Computed values

Formula  Symmetry  System  Functional  Result
Ga2Ge3N4  P-1  -  DFT-r2SCAN  formation energy -0.26 eV per atom
InSe(201) surface  C2/m  -  r2SCAN+rVV10  γ_surf 0.40 J/m²
HfGa2O5  P2/m  -  DFT-r2SCAN  density 6.94 g/cm^3; decomposition energy (negative if stable) 42 meV per atom; energy of cohesion 5.97 eV per atom
AlCrGeSe5  Cm  -  r2SCAN+rVV10  formation energy -0.65 eV per atom
Ni3Fe(213) surface  I4/mmm  -  DFT-r2SCAN  γ_surf 2.48 J/m²
CoO2  Pa-3  -  r2SCAN+U  bulk modulus K 168 GPa
Ca3LaCo4N4  P-42m  (113) surface  DFT-r2SCAN  γ_surf 1.42 J/m²
Ni4FeMn3  I4/mmm  -  DFT-r2SCAN  formation energy -0.20 eV per atom
Cu3Ir7Ta30(100) surface  Pmmm  -  DFT-r2SCAN  γ_surf 2.94 J/m²
Fe17Rb13O32  I-4  -  r2SCAN+U  total magnetic moment per atom 0.08 Bohr magnetons per atom
BaSr5Zr6(BO3)12  C2  -  DFT-r2SCAN  ε_elec from r2SCAN 3.21
Bi2Cu4O  C2/m  -  r2SCAN+rVV10  formation energy -0.23 eV per atom